First-principles data

1. Y-substituted AlN in the layered hexagonal phase, kept flat, with Y at 8.33% cation-site occupancy, cell and ions relaxed to zero stress, single Al44Y4N48 SQS cell: LDA (remark: not checked against measurements) energy relative to the wurtzite phase 174.3 meV per formula unit
2. NaCl-type Al0.75Sc0.25N with Gd substituting 16.7% of the cations, cell and ions relaxed to zero stress, single Al28Sc12Gd8N48 SQS cell: r²SCAN (remark: the same calculation in r2SCAN+rVV10 missed its lab check) energy relative to the wurtzite phase 235.9 meV per formula unit